{"compound": "m-hafnium(IV) oxide", "system": "Si_Hf-H_i pair, charge -1, C1 symmetry, local vibrational mode: the 6th highest of 6, mainly a stretch of O-Si", "method": "DFT (r2SCAN)", "remark": "may lie within the host's longitudinal optical band", "normalized kinetic energy distribution (KED) weight in the mode for a neighboring O atom 1.66 Å away from the defect's Si": 0.54, "mode kinetic energy fraction on the defect Si": 0.28, "mode kinetic energy fraction on the defect H": 0.04, "normalized kinetic energy distribution (KED) weight in the mode for a neighboring O atom 1.64 Å away from the defect's Si": 0.02}
{"compound": "β-carborundum", "system": "N_i defect, 3C polytype, charge +2, C2v symmetry, local vibrational mode: the only one, mainly a stretch of C-N", "method": "DFT (r2SCAN)", "fraction of the mode's kinetic energy on a C atom 1.27 Å from the defect's N atom": 0.53, "mode kinetic energy fraction on the defect N": 0.46, "angular deviation from ⟨100⟩ of the motion of the nitrogen atom in the defect [deg]": 1}
{"compound": "α-quartz silicon(IV) oxide", "system": "C_Si-F_O pair, charge +1, C1 symmetry, local vibrational mode: the 4th highest of 4, mainly a stretch of Si-F, in a phonon gap", "method": "DFT (r2SCAN)", "remark": "may lie within the host's longitudinal optical band", "mode kinetic energy fraction on the defect F": 0.47, "fraction of the mode's kinetic energy on a Si atom 1.59 Å from the defect's F atom": 0.44, "angle of the mode eigenvector to the crystallographic c axis at the defect's fluorine atom [deg]": 68}
{"compound": "diamond cubic elemental silicon", "system": "As_Si-O_i pair, charge +1, Cs symmetry, local vibrational mode: the highest of 2, an asymmetric Si-O-Si stretch", "method": "DFT (r2SCAN)", "mode kinetic energy fraction on the defect O": 0.80, "fraction of the mode's kinetic energy on a Si atom 1.60 Å from the defect's O atom": 0.12, "fraction of the mode's kinetic energy on a Si atom 1.62 Å from the defect's O atom": 0.08, "angular deviation from ⟨111⟩ of the motion of the oxygen atom in the defect [deg]": 2}
{"compound": "β-Si3N4", "space_group": "P63/m", "system": "Mg on Si's site, charge 0, Cs symmetry, local vibrational mode: the 6th highest of 6, mostly of atoms other than the defect's Mg, in a phonon gap", "method": "DFT (r2SCAN)", "remark": "may lie within the host's longitudinal optical band", "normalized kinetic energy distribution (KED) weight in the mode for a neighboring N atom 1.98 Å away from the defect's Mg": 0.67, "fraction of the mode's kinetic energy on a nearby Si atom (larger contribution of 2 such atoms)": 0.10, "modal KE fraction (nearby Si, lower value of 2)": 0.08, "mode kinetic energy fraction on the defect Mg": 0.06}
{"compound": "alpha-Al2O3", "space_group": "R-3c", "system": "interstitial O next to interstitial O, charge 0, C2 symmetry, local vibrational mode: the 4th highest of 4 found about its light atoms, mostly of atoms other than the defect's O and O", "method": "DFT (r2SCAN)", "remark": "the structure may be metastable in r2SCAN; may lie within the host's longitudinal optical band", "kinetic energy distribution (KED) fraction of the mode for O at 1.37 Å from the defect O (higher-share atom of 2)": 0.23, "mode localization by kinetic energy fraction on the more weakly participating of 2 O neighbors 1.37 Å from the defect's O": 0.23, "fraction of the mode's kinetic energy on a nearby Al atom (larger contribution of 2 such atoms)": 0.12, "modal KE fraction (nearby Al, lower value of 2)": 0.11, "kinetic energy distribution (KED) fraction for one of the two O atoms in the defect": 0.03, "E_kin(atom)/E_kin(mode) for the other of the two O atoms in the defect": 0.02}